{"formula": "CuSeO3", "sg": "Pnma, orthorhombic", "case": "temperature: 300", "xc": "Boltzmann equation in the hybrid HSE06", "remark": "without scattering by spins", "average lattice thermal conductivity at 300 K from the Boltzmann transport equation (HSE06) [W/m·K]": 2.81, "HSE06 lattice thermal conductivity along the least conductive direction at 300 K [W/m·K]": 2.08, "HSE06 anisotropy ratio (max/min) of the lattice thermal conductivity at 300 K": 1.6}
{"formula": "chalcopyrite MgGeP2", "xc": "r2SCAN+rVV10", "V/N [Å^3/atom]": 21.9}
{"formula": "TaO (tantalum oxide)", "sg": "Pm-3m, cubic", "case": "(210) surface plane", "xc": "DFT-PBEsol", "γ_surf [J/m^2]": 2.35}
{"formula": "PdAgAu intermetallic", "sg": "I4_1/amd, tetragonal", "xc": "DFT-r2SCAN", "computed energy band gap [eV]": 0.00}
{"formula": "half-Heusler MnNiSb", "sg": "F-43m", "xc": "DFT-r2SCAN", "modulus of elasticity in shear [GPa]": 57, "E [GPa]": 145}
{"formula": "LaCuZnP2", "sg": "P3m1", "xc": "DFT-r2SCAN", "V/N [Å^3/atom]": 19.3}
{"formula": "ordered Na0.5Li0.5MoOBrF4", "sg": "P-1, triclinic", "xc": "rev-vdW-DF2", "formation enthalpy [eV/atom]": -2.31}
{"formula": "CuCdMnPtO6", "sg": "Pmma, orthorhombic", "xc": "r2SCAN+rVV10", "maximum on-site magnetic moment [μ_B]": 2.54, "saturation magnetic polarisation J_s [T]": 0.22, "energy advantage of parallel spin alignment over the best alternative arrangement [meV per magnetic atom]": -47}
{"formula": "Y3InN2 (yttrium indium nitride)", "sg": "P6_3/mmc, hexagonal", "case": "(10-12) surface plane", "xc": "DFT-r2SCAN", "γ_surf [J/m^2]": 1.24}
{"formula": "Na2PdH4", "sg": "I4/mmm", "xc": "DFT-r2SCAN", "V/N [Å^3/atom]": 12.8}
{"formula": "MgZrTc4 intermetallic", "sg": "P6_3mc, hexagonal", "xc": "DFT-r2SCAN", "magnetic moment per atom [μB per atom]": 0.00}
{"formula": "CuNbO3 (copper niobium oxide)", "sg": "R3c, rhombohedral", "xc": "DFT-r2SCAN", "formation enthalpy [eV/atom]": -2.10}